Relaxed structures from a DFT study of these cases:
- tetrakis(dimethylamido)hafnium adsorbed on a full inhibitor layer of butanethiol (bound by BuSH → C4H9S* + ½ H2; 5.0 per nm²) on Mo(110), with half a layer of O in threefold hollows (2×1)
- the reaction [C4H9S]* + Hf(NMe2)4 → NMe2* + [C4H9S]Hf(NMe2)3 (Hf(NMe2)4 = tetrakis(dimethylamido)hafnium) at a full inhibitor layer of butanethiol (bound by BuSH → C4H9S* + ½ H2; 5.0 per nm²) on Mo(110), with half a layer of O in threefold hollows (2×1)
- the reaction Hf(NMe2)4 → C8H23HfN4* + H* (by C-H scission, on the surface's metal atoms; Hf(NMe2)4 = tetrakis(dimethylamido)hafnium) at a full inhibitor layer of butanethiol (bound by BuSH → C4H9S* + ½ H2; 5.0 per nm²) on Mo(110), with half a layer of O in threefold hollows (2×1)
- the reaction Hf(NMe2)4 → HfC6H18N3* + C2H6N* (Hf(NMe2)4 = tetrakis(dimethylamido)hafnium) at a full inhibitor layer of butanethiol (bound by BuSH → C4H9S* + ½ H2; 5.0 per nm²) on Mo(110), with half a layer of O in threefold hollows (2×1)
- tetrakis(dimethylamido)hafnium adsorbed on a full inhibitor layer of butanethiol (bound by BuSH → C4H9S* + ½ H2; 5.0 per nm²), less one molecule per cell, on Mo(110), with half a layer of O in threefold hollows (2×1)
- the reaction Hf(NMe2)4 → C8H23HfN4* + H* (by C-H scission, on the surface's metal atoms; Hf(NMe2)4 = tetrakis(dimethylamido)hafnium) at a full inhibitor layer of butanethiol (bound by BuSH → C4H9S* + ½ H2; 5.0 per nm²), less one molecule per cell, on Mo(110), with half a layer of O in threefold hollows (2×1)
- the reaction Hf(NMe2)4 → HfC6H18N3* + C2H6N* (Hf(NMe2)4 = tetrakis(dimethylamido)hafnium) at a full inhibitor layer of butanethiol (bound by BuSH → C4H9S* + ½ H2; 5.0 per nm²), less one molecule per cell, on Mo(110), with half a layer of O in threefold hollows (2×1)
- the reaction [C4H9S]* + Hf(NMe2)4 → NMe2* + [C4H9S]Hf(NMe2)3 (Hf(NMe2)4 = tetrakis(dimethylamido)hafnium) at a full inhibitor layer of butanethiol (bound by BuSH → C4H9S* + ½ H2; 5.0 per nm²), less one molecule per cell, on Mo(110), with half a layer of O in threefold hollows (2×1)

They can include metastable forms and reference structures, such as a clean host or a free molecule. Learned potentials proposed many of the starting structures, and made any amorphous part.

A slab (C44H105HfMo104N4O13S9), relaxed in r2SCAN+rVV10 with the first 52 atoms held:
280
Lattice="13.7045 0 0 -5.4097 13.2607 0 0 0 32.5" pbc="T T F"
Mo 2.164 0.51 6
Mo 9.016 0.51 6
Mo -0.361 1.53 6
Mo 6.492 1.53 6
Mo 3.967 2.55 6
Mo 10.819 2.55 6
Mo 1.443 3.57 6
Mo 8.295 3.57 6
Mo -1.082 4.59 6
Mo 5.77 4.59 6
Mo 3.246 5.61 6
Mo 10.098 5.61 6
Mo 0.721 6.63 6
Mo 7.573 6.63 6
Mo -1.803 7.65 6
Mo 5.049 7.65 6
Mo 2.525 8.671 6
Mo 9.377 8.671 6
Mo 0 9.691 6
Mo 6.852 9.691 6
Mo -2.525 10.711 6
Mo 4.328 10.711 6
Mo 1.803 11.731 6
Mo 8.655 11.731 6
Mo -0.721 12.751 6
Mo 6.131 12.751 6
Mo 0 0 8.223
Mo 6.852 0 8.223
Mo 4.328 1.02 8.223
Mo 11.18 1.02 8.223
Mo 1.803 2.04 8.223
Mo 8.655 2.04 8.223
Mo -0.721 3.06 8.223
Mo 6.131 3.06 8.223
Mo 3.606 4.08 8.223
Mo 10.459 4.08 8.223
Mo 1.082 5.1 8.223
Mo 7.934 5.1 8.223
Mo -1.443 6.12 8.223
Mo 5.41 6.12 8.223
Mo 2.885 7.14 8.223
Mo 9.737 7.14 8.223
Mo 0.361 8.161 8.223
Mo 7.213 8.161 8.223
Mo -2.164 9.181 8.223
Mo 4.688 9.181 8.223
Mo 2.164 10.201 8.223
Mo 9.016 10.201 8.223
Mo -0.361 11.221 8.223
Mo 6.492 11.221 8.223
Mo -2.885 12.241 8.223
Mo 3.967 12.241 8.223
Mo 2.192 0.504 10.422
Mo -0.35 1.533 10.414
Mo 1.467 3.55 10.438
Mo 8.321 3.564 10.421
Mo 5.777 4.581 10.403
Mo 3.272 5.613 10.415
Mo 0.727 6.623 10.429
Mo 5.079 7.646 10.418
Mo 6.879 9.689 10.439
Mo 4.34 10.701 10.429
Mo 8.686 11.729 10.434
Mo 9.029 0.507 10.469
Mo 6.505 1.54 10.453
Mo 3.985 2.554 10.459
Mo 10.826 2.557 10.464
Mo -1.059 4.59 10.49
Mo 10.14 5.627 10.484
Mo 7.58 6.616 10.46
Mo -1.801 7.637 10.456
Mo 2.563 8.668 10.479
Mo 9.384 8.675 10.455
Mo 0.024 9.691 10.483
Mo -2.529 10.722 10.452
Mo 1.8 11.718 10.451
Mo -0.713 12.756 10.46
Mo 6.167 12.76 10.486
Mo 1.789 2.067 12.613
Mo 6.272 3.049 12.642
Mo 3.704 4.083 12.627
Mo 7.891 5.108 12.608
Mo 9.773 7.106 12.641
Mo 2.895 7.197 12.627
Mo 0.41 8.254 12.603
Mo 6.506 11.265 12.646
Mo 4.003 12.318 12.598
Mo 0.16 0.045 12.654
Mo 11.335 1.073 12.7
Mo 8.725 2.061 12.714
Mo -0.714 3.155 12.674
Mo 1.269 5.158 12.668
Mo 5.388 6.115 12.668
Mo 7.272 8.189 12.733
Mo -2.187 9.141 12.721
Mo 4.864 9.217 12.677
Mo -0.331 11.196 12.662
Mo -2.829 12.247 12.726
Mo 1.448 13.241 12.72
Mo 4.304 1.016 12.754
Mo 10.436 4.08 12.762
Mo 8.981 10.184 12.752
Mo -1.23 6.175 12.868
Mo 2.387 10.296 12.869
O 8.491 0.393 13.824
O 5.982 1.479 13.844
O 3.314 2.479 13.82
O 0.964 3.48 13.784
O 9.396 5.496 13.835
O 7.006 6.505 13.805
O 4.498 7.538 13.812
O 1.955 8.516 13.831
O -0.575 9.554 13.826
O 8.089 11.685 13.844
O 5.557 12.644 13.792
O -1.64 4.469 13.897
O -3.1 10.618 13.865
S 1.168 11.61 14.447
S 5.148 4.504 14.517
S -2.431 7.503 14.451
S 12.942 1.315 14.566
S 0.52 6.232 14.737
S 9.846 2.743 14.769
S 8.406 8.872 14.775
S 4.083 10.306 14.751
S -1.694 12.954 14.765
H 7.955 4.173 15.236
H 3.01 4.212 15.625
H 6.808 10.524 15.591
H -3.902 13.141 15.73
H 2.395 1.419 15.83
C 8.562 3.506 15.847
H 11.241 0.186 15.856
H 0.533 4.097 15.862
H 4.175 8.192 15.869
H 2.537 8.821 15.877
C 2.472 0.335 15.964
C 3.991 4.557 15.958
C 3.58 9.09 16.049
C 7.313 9.659 16.023
C 12.26 0.498 16.079
H -1.009 4.908 16.06
C 0.071 5.061 16.087
H 7.926 2.683 16.187
H 3.932 5.616 16.23
H 7.462 12.863 16.228
H 6.54 0.561 16.304
H 6.904 5.808 16.318
C -2.471 7.623 16.279
H 6.562 8.904 16.273
H -1.971 9.713 16.337
C 0.99 11.693 16.264
H -0.587 8.64 16.44
H 2.679 13.013 16.427
H 10.179 7.736 16.537
H -0.083 11.66 16.456
H 9.891 5.001 16.592
H -2.111 6.659 16.645
H 1.457 10.785 16.647
H 4.529 2.653 16.777
C -1.619 8.775 16.782
C 1.638 12.969 16.77
H 8.162 6.87 16.895
H 11.761 2.365 16.993
C 9.2 4.256 17.003
H 8.749 10.922 17.01
C 4.552 3.707 17.08
C 12.33 1.464 17.245
H 5.604 3.963 17.236
C 7.447 6.109 17.217
C 8.14 10.04 17.245
H -0.34 1.785 17.41
C 0.554 5.647 17.403
H 1.645 5.749 17.384
C 3.813 9.649 17.438
H -2.383 12.107 17.398
C -2.465 13.201 17.355
H 3.956 0.331 17.521
H 0.162 6.664 17.527
H 8.847 9.235 17.478
H 4.846 9.983 17.542
H 9.796 3.56 17.604
H 3.195 10.537 17.607
C 8.164 4.946 17.894
H 6.735 6.586 17.898
H 2.737 3.63 18.232
H 7.437 4.198 18.234
H 6.514 11.044 18.244
H 1.007 0.065 18.271
H 10.766 0.447 18.315
H 2.514 8.168 18.319
C -1.675 8.838 18.309
C 1.584 13.088 18.29
H 8.604 1.278 18.413
H 6.992 1.988 18.354
C 3.786 3.908 18.381
H 4.219 7.776 18.415
C 2.027 0.409 18.477
C 11.771 0.837 18.519
H 1.982 1.504 18.485
H 0.512 3.782 18.478
C 3.503 8.603 18.509
C 7.274 10.291 18.476
H -0.957 4.716 18.617
C 0.136 4.804 18.602
H 3.785 4.976 18.633
H -2.678 9.151 18.62
H 0.379 9.454 18.631
H -0.764 10.795 18.556
H 0.546 12.996 18.634
H -1.538 7.829 18.719
H 6.731 9.366 18.708
H 2.131 12.256 18.748
C 7.573 1.155 18.758
H 8.659 5.3 18.804
H 6.97 13.231 18.795
C -0.631 9.77 18.909
H 4.45 2.05 19.271
H 11.07 2.666 19.45
H 9.294 7.432 19.373
C 4.385 3.109 19.529
H 10.756 5.45 19.52
H 8.511 11.723 19.528
C 11.719 1.818 19.683
C 8.076 10.736 19.689
H 7.569 1.243 19.845
H 5.397 3.45 19.757
H -2.902 12.06 19.847
C -2.926 13.152 19.836
H 12.713 2.216 19.904
C 0.633 5.386 19.918
H 1.726 5.426 19.938
C 3.55 9.182 19.916
H 8.899 10.047 19.893
H -0.689 9.785 20
H 2.792 9.959 20.041
H 3.491 0.242 20.072
H 0.265 6.407 20.056
H 4.524 9.637 20.12
H 6.49 5.696 20.155
H 5.866 7.347 20.274
H 3.789 3.196 20.441
C 9.298 7.459 20.477
H 1.82 0.22 20.639
H 11.337 1.344 20.59
C 10.712 5.551 20.617
H 7.454 10.791 20.585
H 4.83 5.971 20.704
H 3.373 8.417 20.675
H 0.302 4.794 20.774
C 5.858 6.36 20.763
H 8.353 7.908 20.799
H 10.112 8.141 20.774
H -2.126 6.162 20.915
H 10.849 4.552 21.04
N 9.469 6.141 21.05
H 9.001 1.844 21.674
H 6.428 1.941 21.674
N 6.341 6.424 22.127
H 5.673 3.369 22.398
N 7.767 3.415 22.4
Hf 8.085 5.425 22.389
C 8.917 2.543 22.519
C 6.521 2.686 22.478
H 9.847 3.123 22.552
H 5.53 8.326 22.565
H 4.5 6.96 23.013
C 5.546 7.297 22.956
H 8.878 1.944 23.442
H 6.43 2.142 23.431
H 9.583 7.702 23.598
H 5.95 7.324 23.969
N 8.739 5.89 24.254
C 9.479 7.109 24.512
H 10.492 6.901 24.889
H 8.049 4.169 25.231
H 8.975 7.736 25.262
C 8.595 5.089 25.45
H 9.573 4.811 25.873
H 8.047 5.629 26.236

A slab (C44H105HfMo104N4O13S9), relaxed in r2SCAN+rVV10 with the first 52 atoms held:
280
Lattice="13.7045 0 0 -5.4097 13.2607 0 0 0 32.5" pbc="T T F"
Mo 2.164 0.51 6
Mo 9.016 0.51 6
Mo -0.361 1.53 6
Mo 6.492 1.53 6
Mo 3.967 2.55 6
Mo 10.819 2.55 6
Mo 1.443 3.57 6
Mo 8.295 3.57 6
Mo -1.082 4.59 6
Mo 5.77 4.59 6
Mo 3.246 5.61 6
Mo 10.098 5.61 6
Mo 0.721 6.63 6
Mo 7.573 6.63 6
Mo -1.803 7.65 6
Mo 5.049 7.65 6
Mo 2.525 8.671 6
Mo 9.377 8.671 6
Mo 0 9.691 6
Mo 6.852 9.691 6
Mo -2.525 10.711 6
Mo 4.328 10.711 6
Mo 1.803 11.731 6
Mo 8.655 11.731 6
Mo -0.721 12.751 6
Mo 6.131 12.751 6
Mo 0 0 8.223
Mo 6.852 0 8.223
Mo 4.328 1.02 8.223
Mo 11.18 1.02 8.223
Mo 1.803 2.04 8.223
Mo 8.655 2.04 8.223
Mo -0.721 3.06 8.223
Mo 6.131 3.06 8.223
Mo 3.606 4.08 8.223
Mo 10.459 4.08 8.223
Mo 1.082 5.1 8.223
Mo 7.934 5.1 8.223
Mo -1.443 6.12 8.223
Mo 5.41 6.12 8.223
Mo 2.885 7.14 8.223
Mo 9.737 7.14 8.223
Mo 0.361 8.161 8.223
Mo 7.213 8.161 8.223
Mo -2.164 9.181 8.223
Mo 4.688 9.181 8.223
Mo 2.164 10.201 8.223
Mo 9.016 10.201 8.223
Mo -0.361 11.221 8.223
Mo 6.492 11.221 8.223
Mo -2.885 12.241 8.223
Mo 3.967 12.241 8.223
Mo 2.194 0.503 10.422
Mo -0.35 1.532 10.416
Mo 1.468 3.549 10.437
Mo 8.32 3.566 10.421
Mo 5.776 4.581 10.406
Mo 3.274 5.615 10.416
Mo 0.73 6.624 10.428
Mo 5.077 7.645 10.416
Mo 6.878 9.691 10.437
Mo 4.339 10.702 10.428
Mo 8.685 11.728 10.434
Mo 9.028 0.507 10.47
Mo 6.503 1.54 10.459
Mo 3.984 2.555 10.457
Mo 10.826 2.558 10.463
Mo -1.058 4.591 10.485
Mo 10.14 5.626 10.482
Mo 7.577 6.615 10.458
Mo -1.798 7.638 10.453
Mo 2.563 8.67 10.481
Mo 9.382 8.675 10.451
Mo 0.026 9.69 10.482
Mo -2.529 10.72 10.451
Mo 1.801 11.72 10.451
Mo -0.714 12.756 10.46
Mo 6.167 12.761 10.487
Mo 1.791 2.07 12.607
Mo 6.268 3.058 12.642
Mo 3.706 4.088 12.634
Mo 7.888 5.109 12.614
Mo 9.772 7.103 12.63
Mo 2.895 7.201 12.632
Mo 0.413 8.256 12.609
Mo 6.502 11.265 12.647
Mo 3.999 12.322 12.602
Mo 0.167 0.035 12.652
Mo 11.33 1.076 12.696
Mo 8.722 2.066 12.715
Mo -0.712 3.154 12.678
Mo 1.272 5.155 12.666
Mo 5.385 6.116 12.679
Mo 7.268 8.186 12.728
Mo -2.185 9.151 12.713
Mo 4.866 9.211 12.671
Mo 8.98 10.186 12.749
Mo -0.322 11.192 12.655
Mo -2.828 12.251 12.73
Mo 1.445 13.242 12.721
Mo 4.306 1.015 12.753
Mo 10.434 4.083 12.761
Mo -1.227 6.167 12.851
Mo 2.383 10.296 12.864
O 8.485 0.399 13.827
O 5.984 1.486 13.841
O 3.317 2.483 13.814
O 0.967 3.482 13.786
O 9.397 5.497 13.838
O 7.007 6.504 13.812
O 4.493 7.543 13.822
O 1.96 8.525 13.841
O -0.581 9.558 13.829
O 8.083 11.68 13.845
O 5.559 12.655 13.79
O -1.641 4.474 13.894
O -3.101 10.619 13.864
S -2.436 7.49 14.417
S 12.947 1.32 14.544
S 5.129 4.525 14.547
S 1.158 11.599 14.457
S 0.521 6.249 14.717
S 4.106 10.333 14.722
S 9.862 2.726 14.76
S 8.403 8.858 14.761
S -1.721 12.98 14.777
H 8.214 4.346 15.44
H 2.191 1.458 15.559
H 6.841 10.534 15.604
H 3.172 3.907 15.817
H 11.249 0.239 15.88
C 2.459 0.463 15.923
C 8.603 3.438 15.904
H 0.621 4.164 15.919
H 3.496 5.663 15.873
H 4.277 8.271 15.925
H 2.614 8.836 15.904
H -3.84 13.088 15.899
H 7.794 2.706 15.982
C 3.943 4.668 15.962
H -0.983 4.869 16.016
C 7.351 9.668 16.029
C 12.274 0.548 16.083
C 0.081 5.099 16.089
C 3.646 9.152 16.065
C -2.6 7.497 16.231
H 7.474 12.915 16.247
H 6.603 8.924 16.32
C 0.844 11.513 16.257
H 10.032 7.51 16.421
H -2.329 9.616 16.415
H -0.236 11.417 16.373
H 6.315 0.378 16.469
H -0.838 8.698 16.499
H -2.18 6.549 16.576
H 1.331 10.597 16.6
H 2.464 12.863 16.67
H 7.787 6.064 16.815
C -1.886 8.699 16.821
H 8.923 10.852 16.879
C 1.399 12.765 16.912
H 11.794 2.439 16.958
H 10.136 4.333 17.118
C 12.376 1.549 17.218
C 8.242 10.052 17.2
C 3.069 0.513 17.313
H 3.983 1.12 17.288
H -0.292 1.881 17.328
H 5.158 3.483 17.265
C 9.234 3.724 17.26
C 4.712 4.486 17.256
H 5.545 5.195 17.279
C 0.461 5.767 17.4
H 1.545 5.916 17.432
C 3.859 9.793 17.424
H 0.022 6.77 17.45
H 8.878 9.198 17.463
H 4.888 10.153 17.512
H 3.224 10.679 17.533
H -2.03 12.763 17.605
H 9.559 2.779 17.709
C 8.074 5.918 17.862
H 9.003 6.473 18.026
H 1.845 2.094 18.098
H 7.308 3.926 18.197
C 8.271 4.445 18.206
H 6.78 11.294 18.177
H 1.183 0.492 18.343
C -1.981 8.674 18.342
H 10.836 0.636 18.411
C 2.117 1.066 18.365
H 2.568 8.373 18.406
C 7.465 10.481 18.437
C 1.2 12.754 18.423
C 11.876 0.965 18.535
H 0.423 3.945 18.541
H 2.989 4.005 18.459
C 3.857 4.674 18.503
H 3.458 5.694 18.517
H 7.305 6.376 18.489
H 4.273 7.973 18.487
H -1.076 4.842 18.583
C 0.015 4.959 18.612
H -3.036 8.722 18.633
C 3.565 8.809 18.553
H 6.669 1.642 18.704
H -1.611 7.71 18.711
H -1.59 10.778 18.671
H 0.133 12.663 18.652
H 12.453 0.066 18.774
H 6.836 9.647 18.769
H -0.15 9.762 18.751
H 1.681 11.865 18.848
H 8.239 0.857 18.866
C -1.213 9.807 19.004
C 7.172 0.745 19.08
H 8.643 4.359 19.234
H -4.679 11.744 19.259
H 11.411 2.86 19.487
C 8.383 10.916 19.572
C 11.979 1.949 19.692
C 2.713 1.028 19.765
H 3.65 1.588 19.805
H 5.081 3.408 19.757
C 4.649 4.411 19.775
H -0.686 2.24 19.863
H 5.477 5.117 19.891
C 0.437 5.593 19.931
C 3.65 9.456 19.929
H 9.038 10.096 19.883
H 1.525 5.672 19.995
H 0.029 6.603 20.032
H 2.893 10.236 20.04
H 2.931 -0.001 20.065
H -1.3 9.771 20.093
H 4.627 9.921 20.082
H 7.05 0.721 20.164
H 6.125 7.67 20.191
H 9.453 6.136 20.418
H 7.82 11.241 20.449
H 2.035 1.456 20.506
H 11.595 1.517 20.618
H 10.463 7.577 20.587
H 7.836 7.927 20.577
H 4.021 4.483 20.667
H 11.193 5.959 20.661
H 3.5 8.727 20.728
H 9.091 2.641 20.768
H 0.092 5.008 20.786
C 10.315 6.553 20.959
C 6.832 7.892 21.009
H 6.666 2.799 21.23
H 6.59 8.906 21.368
C 9.269 2.995 21.795
H 10.215 3.542 21.802
H 4.665 6.573 21.877
N 6.75 6.913 22.067
C 6.922 3.14 22.242
N 8.192 3.833 22.27
H 9.395 2.099 22.424
N 10.092 6.523 22.39
H 6.11 3.793 22.58
C 5.416 6.865 22.628
H 6.929 2.254 22.897
Hf 8.271 5.779 22.859
H -1.576 6.475 22.945
H -2.282 8.095 22.862
H 5.108 7.844 23.028
C -2.494 7.05 23.134
H 5.362 6.144 23.45
H -2.702 7.013 24.204
H 7.788 7.85 24.792
N 8.018 5.759 24.87
H 8.144 3.712 25.28
C 7.768 7.031 25.52
C 7.968 4.655 25.801
H 6.784 7.054 26.012
H 6.99 4.591 26.303
H 8.524 7.253 26.287
H 8.728 4.755 26.59

A slab (C36H81Mo104O13S9), relaxed in r2SCAN+rVV10 with the first 52 atoms held:
243
Lattice="13.7045 0 0 -5.4097 13.2607 0 0 0 27.5" pbc="T T F"
Mo 2.164 0.51 6
Mo 9.016 0.51 6
Mo -0.361 1.53 6
Mo 6.492 1.53 6
Mo 3.967 2.55 6
Mo 10.819 2.55 6
Mo 1.443 3.57 6
Mo 8.295 3.57 6
Mo -1.082 4.59 6
Mo 5.77 4.59 6
Mo 3.246 5.61 6
Mo 10.098 5.61 6
Mo 0.721 6.63 6
Mo 7.573 6.63 6
Mo -1.803 7.65 6
Mo 5.049 7.65 6
Mo 2.525 8.671 6
Mo 9.377 8.671 6
Mo 0 9.691 6
Mo 6.852 9.691 6
Mo -2.525 10.711 6
Mo 4.328 10.711 6
Mo 1.803 11.731 6
Mo 8.655 11.731 6
Mo -0.721 12.751 6
Mo 6.131 12.751 6
Mo 0 0 8.223
Mo 6.852 0 8.223
Mo 4.328 1.02 8.223
Mo 11.18 1.02 8.223
Mo 1.803 2.04 8.223
Mo 8.655 2.04 8.223
Mo -0.721 3.06 8.223
Mo 6.131 3.06 8.223
Mo 3.606 4.08 8.223
Mo 10.459 4.08 8.223
Mo 1.082 5.1 8.223
Mo 7.934 5.1 8.223
Mo -1.443 6.12 8.223
Mo 5.41 6.12 8.223
Mo 2.885 7.14 8.223
Mo 9.737 7.14 8.223
Mo 0.361 8.161 8.223
Mo 7.213 8.161 8.223
Mo -2.164 9.181 8.223
Mo 4.688 9.181 8.223
Mo 2.164 10.201 8.223
Mo 9.016 10.201 8.223
Mo -0.361 11.221 8.223
Mo 6.492 11.221 8.223
Mo -2.885 12.241 8.223
Mo 3.967 12.241 8.223
Mo 2.196 0.504 10.414
Mo -0.351 1.539 10.412
Mo 1.468 3.556 10.44
Mo 8.319 3.569 10.424
Mo 5.778 4.575 10.413
Mo 3.275 5.614 10.421
Mo 0.728 6.624 10.429
Mo -1.799 7.635 10.439
Mo 5.076 7.643 10.427
Mo 9.369 8.669 10.44
Mo 6.881 9.694 10.43
Mo 4.336 10.707 10.45
Mo 8.682 11.733 10.428
Mo 9.031 0.521 10.457
Mo 6.506 1.515 10.473
Mo 3.993 2.556 10.465
Mo 10.827 2.561 10.458
Mo -1.059 4.597 10.484
Mo 10.137 5.622 10.475
Mo 7.575 6.612 10.462
Mo 2.563 8.667 10.487
Mo 0.03 9.686 10.475
Mo -2.53 10.705 10.464
Mo 1.825 11.72 10.454
Mo -0.724 12.745 10.45
Mo 6.154 12.761 10.497
Mo 0.184 0.046 12.625
Mo 1.793 2.081 12.605
Mo 3.711 4.103 12.634
Mo 7.895 5.114 12.619
Mo 9.815 7.104 12.626
Mo 2.89 7.216 12.647
Mo 0.394 8.234 12.604
Mo 6.522 11.279 12.647
Mo 6.844 0.013 12.681
Mo 4.29 1.013 12.749
Mo 11.327 1.076 12.692
Mo 8.736 2.048 12.698
Mo 6.276 3.071 12.67
Mo -0.703 3.172 12.683
Mo 1.276 5.173 12.674
Mo 5.386 6.145 12.692
Mo 7.292 8.191 12.735
Mo -2.201 9.155 12.66
Mo 4.908 9.19 12.65
Mo 8.975 10.194 12.735
Mo -0.281 11.22 12.656
Mo -2.816 12.261 12.72
Mo 3.988 12.276 12.717
Mo 10.439 4.084 12.759
Mo 2.274 10.294 12.832
Mo -1.257 6.161 12.851
O 5.97 1.446 13.832
O 3.315 2.492 13.808
O 0.984 3.504 13.783
O 9.403 5.498 13.837
O 7.018 6.518 13.82
O 4.481 7.564 13.845
O -0.614 9.546 13.758
O -3.081 10.612 13.827
O 8.109 11.699 13.837
O 5.622 12.71 13.811
O 8.423 0.414 13.853
O -1.646 4.48 13.912
O 1.944 8.543 13.852
S 12.99 1.367 14.494
S 5.236 4.436 14.52
S -2.458 7.468 14.512
S 4.026 10.521 14.471
S 9.9 2.692 14.732
S 0.506 6.263 14.725
S 1.061 11.495 14.661
S 8.414 8.891 14.766
S -1.716 12.962 14.781
H 8.125 4.159 15.416
H -4.017 12.931 15.531
H 6.91 10.603 15.594
H 3.183 3.91 15.671
H 0.183 4.082 15.699
H -0.828 10.477 15.761
C 2.298 0.156 15.901
H 11.26 0.555 15.935
H 2.161 1.242 15.863
H 7.842 2.481 15.931
C 8.584 3.284 15.877
H 6.34 8.949 15.941
C 7.21 9.611 15.945
C 4.197 4.116 16.014
H 9.517 6.776 16.007
H 0.65 9.536 15.982
C 0.225 10.544 16.026
C 12.319 0.745 16.092
C 0.104 5.093 16.095
H 10.974 5.777 16.131
C 10.603 6.802 16.097
H 4.677 2.042 16.312
C 3.732 10.419 16.292
H 7.424 13.058 16.282
H -0.932 5.27 16.383
H 2.76 9.946 16.436
H 3.062 12.445 16.432
H 4.223 5.066 16.556
H 4.786 12.253 16.607
H 4.504 9.746 16.665
H 12.045 2.712 16.865
C 4.748 2.986 16.862
H 6.785 5.124 16.885
H 2.084 5.243 16.898
C 3.828 11.814 16.895
H 5.811 3.157 17.048
H 9.928 4.396 17.124
H -3.057 8.663 17.143
C 12.565 1.793 17.159
H -0.074 2.045 17.198
C 9.174 3.613 17.24
H 0.897 7.462 17.221
C -2.617 7.664 17.245
H -1.533 7.8 17.175
H -2.537 11.835 17.217
C 1.057 5.327 17.258
C 7.856 9.67 17.32
H 8.76 10.291 17.269
H 0.008 12.23 17.323
C -2.753 12.908 17.287
C 0.422 11.217 17.364
H 3.583 0.125 17.619
H 9.697 2.734 17.629
H 8.188 8.665 17.608
H 1.48 11.323 17.584
H 7.959 6.15 17.677
C 7.313 5.283 17.827
H 3.005 2.498 18.038
H 0.919 4.509 17.979
C 0.897 6.663 17.97
H -4.745 12.596 18.025
H 6.644 11.248 18.119
C 4.01 2.904 18.201
C 8.121 4.06 18.254
H -1.311 10.329 18.284
C -3.837 13.128 18.332
H 1.307 0.929 18.372
H 7.447 3.22 18.447
H 5.976 9.645 18.361
C 6.911 10.217 18.38
C 3.686 11.84 18.426
H 9.011 0.745 18.545
H 11.026 1.08 18.476
C 12.083 1.356 18.537
H -0.079 6.696 18.465
H 2.98 6.939 18.495
H 0.156 9.4 18.479
C -0.239 10.423 18.486
H 3.864 3.916 18.595
H 6.572 5.546 18.587
H 9.648 6.881 18.644
C 10.726 7.071 18.605
H 2.026 13.234 18.564
H 11.208 6.091 18.712
H 12.613 0.45 18.849
H 5.015 1.084 18.847
H 3.084 10.989 18.765
H 4.666 11.706 18.89
C 3.055 13.138 18.919
C 2.003 6.915 18.986
C 4.761 2.073 19.235
H 8.623 4.268 19.206
H 11.735 3.359 19.283
H 5.698 2.56 19.515
H 1.868 7.867 19.504
C 12.273 2.454 19.575
H -0.374 2.717 19.673
H 2.032 6.127 19.743
H -3.067 8.953 19.673
H -3.12 11.608 19.707
C -3.403 12.664 19.715
C -2.583 7.976 19.764
H -1.504 8.145 19.784
C 7.504 10.167 19.78
H 8.44 10.725 19.828
C -0.018 11.051 19.855
H -0.379 12.082 19.875
H 3.043 13.195 20.01
H 4.175 1.937 20.145
H 7.72 9.136 20.072
H 1.044 11.071 20.111
H -2.534 13.229 20.057
H 6.824 10.589 20.522
H -4.197 12.795 20.453
H 11.912 2.149 20.559
H -0.542 10.5 20.639
H -2.875 7.548 20.724
